Simulation summary

compound & space group & system & functional & remark & result \\
\hline
a parallel bilayer of PtSe2 on SnS2 in AbC AbC stacking & - & sites lettered from the bottom, anions in capitals, strained to a common lattice & HSE06 on r²SCAN+rVV10 geometries & not checked against measurements & computed electronic band gap 1.01 eV \\
D019 Al3Y(0001) under a thin melt-quenched TiN layer & - & layer with 44 atoms nm⁻², mean of 2 structures, cell cross-section 137 Å² & PBEsol + Boltzmann transport & the same calculation in r2SCAN missed its lab check on pure metals; a learned potential made the layer; so thin a layer can crystallize, which makes the result depend on the cell & diffuse scattering fraction 1 - p (0 for specular scattering) 0.730; surface-scattering contribution to the resistivity–thickness product per surface, thick-film limit 44.49 μΩ cm nm \\
aqueous cleavage of the Si-N bond of SiF-NH at a corner of the cage Si4(NH)6, whose other corners bear H (a cluster model of silicon nitride) by water & - & 3 additional explicit water molecules, pure water, associative pathway, not the lowest one found & r²SCAN-D4/SMD//B3LYP-D4 & this method missed its lab check; ωB97M-V's Si-N barriers are far below those from measured etch rates & maximum Gibbs energy rise from the reactants or any minimum to a later transition state at 25 °C 70.6 kJ/mol \\
electron-attachment-induced cleavage of vapor-phase TaHF into neutral TaH and the atomic fluorine anion & - & - & B2GP-PLYP-D3(BJ)//ωB97X-D3(BJ) & not checked against measurements; includes a large, rough spin-orbit shift; a ground state's spin is unsure & thermodynamic energy threshold E_thr at 0 K 2.99 eV \\
a-GaZnO (Ga:Zn = 1:5) & - & Zn atom (bonded to 5 O at 2.01 to 2.11 Å), undefected host, quenched structure no. 2 & LAK on r²SCAN geometries & such values missed their lab check; a learned potential made the glass & QCC C_Q for Zn-67 14.5 MHz \\
amorphous In-Ga-Zn oxide (In:Ga:Zn = 10:1:1) & - & In atom (bonded to 4 O; to 5 O without the defect; 2.54 Å from the defect) at an O vacancy (charge +2; the missing O was bonded to 4 In; nearest metals In at 2.1 Å, In at 2.4 Å, In at 2.6 Å, In at 2.6 Å and Zn at 3.4 Å) & HSE06 on r²SCAN geometries & such values missed their lab check, which had only other elements; a learned potential made the glass & C_Q(¹¹⁵In) -297 MHz \\
bare (100) face of TiN & - & reaction [C6H4N3]* + Ru(tmm)(CO)3 → [C6H4N3]Ru(tmm)(CO)2* + CO (Ru(tmm)(CO)3 = tricarbonyl(trimethylenemethane)ruthenium) at a full inhibitor layer of benzotriazole (bound by benzotriazole → C6H4N3* + ½ H2; 5.0 per nm²), less one molecule per cell,, lateral cell area 1.78 nm², under 10 Pa of gas & transition-state theory on rev-vdW-DF2//r²SCAN+rVV10 & not checked against measurements; from a constrained structure, not a true saddle; the final products' energy is unknown; with estimated vibrations & log10 of net reaction events per site per second at 150 °C, disregarding competing reactions -61.2; log10 of net reaction events per site per second at 250 °C, disregarding competing reactions -50.0; log10 of net reaction events per site per second at 350 °C, disregarding competing reactions -42.3 \\
acid ionization [Ta(O2)(OH)3(H2O)2](aq) ⇌ H⁺(aq) + [Ta(O2)(OH)4(H2O)]⁻(aq) & - & ligand, in any protonation state: peroxide & DLPNO-CCSD(T)/CBS//B3LYP-D4 plus ωB97M-V/SMD solvation with no outer waters and a literature proton hydration energy & the same calculation in ωB97M-V/SMD missed its lab check; the method's mean absolute error on like measurements is 4.4 log units & dissociation constant (pKa, 25 °C) 7.7 \\
La_Hf defect at the head-to-tail 90° (011) domain wall in Pca21 Hf0.5Zr0.5O2 & - & a twin that exchanges b and c, by the operation (a,c,b), cations ordered in planes that alternate along a, charge -1, defect at (0, 0, 0) of the non-polar parent's cell, one defect per 75 Å² of wall & LDA on r²SCAN+rVV10 geometries & not checked against measurements; the periodic cell distorts the wall's potential step; the wall slides freely from some places; uncorrected for its images' field, which can attract the wall & trapping energy of the defect at the domain wall, positive if attractive 0.197 eV \\
pristine bixbyite In2O3(111) surface & - & ligand transfer O* + SF4 → O-SF3* + F*, which hands F to a top In atom (originally bonded to 5 O), 1.78 nm² supercell & r²SCAN+rVV10 & not checked against measurements; other bonds change too; the ligand ends on another atom & energy change from the separated reactants to the product -2.69 eV \\
CH2-bridged OSG (SiCOH) with CH2 at 25% of the bridging sites (modeled as Si32C16O48H32) & - & one N2 molecule, most stable location in one simulation box, center-to-nearest-atom distance in undisturbed glass: 2.7 Å, shortest contact: N···H 2.58 Å & r²SCAN on r²SCAN+rVV10 geometries & not checked against measurements; the glass is a bond-switching model & E(host + dissolved gas) − E(host) − E(free gas) -0.05 eV \\
a-InGaO (In:Ga = 3:1) & - & O atom (bonded to 2 In and 1 Ga; 3.85 Å from the defect) at interstitial H (charge +1; as a hydroxyl; nearest metals In at 2.4 Å, Ga at 2.6 Å, In at 2.7 Å, In at 2.9 Å and Ga at 3.2 Å) & r2SCAN & not checked against measurements; a learned potential made the glass; without the cell's charged background, about 0.2 eV higher per unit of positive charge; with the core hole its sign may differ & initial-state O 1s core-level binding energy shift relative to the O average in the defect-free film -0.23 eV; change in the atom's initial-state O 1s binding energy on introducing the defect 0.10 eV \\
OH-terminated amorphous SiO2 (4.1 OH nm⁻²) & - & reaction O-H* + MoO2Cl2 → O-MoO2Cl* + HCl at a full inhibitor layer of (diethylamino)trimethylsilane (bound by SiMe3(NEt2) + H* → SiC3H9* + C4H11N; 2.8 per nm²), lateral cell area 1.45 nm², under 10 Pa of gas & transition-state theory on rev-vdW-DF2//r²SCAN+rVV10 & not checked against measurements; one patch of a glass that a learned potential made; the slab has a lower form; with estimated vibrations & log10 of net reaction events per site per second at 250 °C, disregarding competing reactions -10.4; log10 of net reaction events per site per second at 400 °C, disregarding competing reactions -8.3; log10 of net reaction events per site per second at 550 °C, disregarding competing reactions -7.0 \\
am-InGaZnO4 & - & Ga atom (neighbours O at 1.86, 1.90 and 1.90 Å; H at 1.54 Å; nearest metal Ga at 3.16 Å; 1.54 Å from the defect) at an O vacancy holding one H (charge -1; as H on metal; the missing O was bonded to 1 In and 2 Ga; nearest metals Ga at 1.5 Å, Zn at 1.6 Å, Zn at 2.3 Å, Ga at 2.5 Å and Ga at 3.0 Å) & r2SCAN & such values missed their lab check; a learned potential made the glass; metals trap two of the electrons, and in HSE06 such forms are almost never as stable as charge +1 & quadrupole interaction constant C_Q of the ⁷¹Ga nucleus -27.2 MHz; EFG asymmetry parameter η 0.35 \\
α-Al2O3 & #167 & Cr_Al, total magnetization (μB): 2 for q = +1, 3 for q = 0 & HSE06 + one-dimensional multiphonon theory & such values missed their lab check badly, and real capture can be far faster & hole capture cross-section σp at 300 K via direct multiphonon emission, defect charge q = 0 before capture 1.3e-16 cm²; hole capture cross-section σp at 150 K via direct multiphonon emission, defect charge q = 0 before capture 1.8e-16 cm²; hole capture cross-section σp at 450 K via direct multiphonon emission, defect charge q = 0 before capture 1.1e-16 cm²; nonradiative hole capture coefficient at 300 K, direct multiphonon emission, for a centre initially in charge state 0 1.1e-09 cm³/s; Ea of the hole-capture cross-section σp(T) around 300 K (initial charge state q = 0) -0.01 eV \\
NiF3 & #148 & - & optB88-vdW//rev-vdW-DF2 & not checked against measurements; open d shells are described poorly without a U & Gf at 200 °C vs. solid Ni and F2 gas at 1 bar (harmonic) -1.439 eV atom⁻¹; Gf at 300 °C vs. solid Ni and F2 gas at 1 bar (harmonic) -1.377 eV atom⁻¹; Gf at 400 °C vs. solid Ni and F2 gas at 1 bar (harmonic) -1.315 eV atom⁻¹ \\